DFT results

We ran DFT-PBE on PtPdSi in P63/mmc and found that its density of states within about 0.2 eV of the Fermi level is 0.553 states/eV per atom. We ran revTPSS on MnFePtNi in P4mm (-0.8% biaxial strain in the (110) plane) and found that its density of states within about 0.2 eV of the Fermi level is 0.643 states/eV per atom, its mean Fermi velocity is 4.062 10⁵ m/s, its spin polarisation near the Fermi level is -43.97 % and its largest spin moment on one atom is 3.528 μB. We ran r²SCAN+rVV10 on Pt3PdGe2Si2 in Pm (+0.8% uniaxial strain along [100]) and found that its density of states within about 0.2 eV of the Fermi level is 0.237 states/eV per atom. When alpha-Zr is calculated with DFT-PBE, the density of states within about 0.2 eV of the Fermi level is 1.036 states/eV per atom. When WAu in Pm-3m is calculated with DFT-PBE, the density of states within about 0.2 eV of the Fermi level is 1.264 states/eV per atom and the mean Fermi velocity is 3.680 10⁵ m/s. We ran BLYP on Cs2PtAuF6 in Fm-3m and found that its density of states within about 0.2 eV of the Fermi level is 0.183 states/eV per atom. We ran DFT-r2SCAN on Ga2NP in R3m and found that its density of states within about 0.2 eV of the Fermi level is 0.060 states/eV per atom. We ran optB88-vdW on HfTe2 in P-3m1 and found that its density of states within about 0.2 eV of the Fermi level is 0.192 states/eV per atom and its mean Fermi velocity is 3.779 10⁵ m/s. When CoFePt2Ni4 in Pmmm is calculated with DFT-PBEsol, the density of states within about 0.2 eV of the Fermi level is 1.211 states/eV per atom, the spin polarisation near the Fermi level is -64.98 % and the largest spin moment on one atom is 2.907 μB. We ran DFT-r2SCAN on AgIr3Ni2 in P3m1 and found that its density of states within about 0.2 eV of the Fermi level is 0.830 states/eV per atom, its spin polarisation near the Fermi level is -12.71 % and its largest spin moment on one atom is 0.967 μB. We ran DFT (LDA) on MoP in P63/mmc and found that its density of states within about 0.2 eV of the Fermi level is 0.445 states/eV per atom and its mean Fermi velocity is 5.821 10⁵ m/s. When MoSi2-type TaNi2 (at 10 GPa) is calculated with DFT-PBE, the density of states within about 0.2 eV of the Fermi level is 0.431 states/eV per atom and the mean Fermi velocity is 4.250 10⁵ m/s. When Zr3Ti3In2C2 in P-4m2 is calculated with DFT-PBEsol, the density of states within about 0.2 eV of the Fermi level is 0.663 states/eV per atom. We ran SCAN on SiSn in Cm (remark: doubtful) and found that its density of states within about 0.2 eV of the Fermi level is 0.034 states/eV per atom. When TaRu3 in Pm-3m is calculated with DFT-PBE, the density of states within about 0.2 eV of the Fermi level is 1.090 states/eV per atom, the mean Fermi velocity is 4.922 10⁵ m/s, the shear modulus (Hill average) is 133.8 GPa, the Young's modulus (Hill average) is 347.6 GPa, the elastic constant C11 is 404.4 GPa and the elastic constant C12 is 229.1 GPa. We ran DFT-PBEsol on Nb2SiC in P4/mmm (+2% biaxial strain in the (001) plane, other dimensions held) and found that its density of states within about 0.2 eV of the Fermi level is 0.555 states/eV per atom, its mean Fermi velocity is 5.436 10⁵ m/s, its energy relative to the unstrained cell is 17.98 meV/atom and its mean in-plane stress, positive in tension is 9.856 GPa.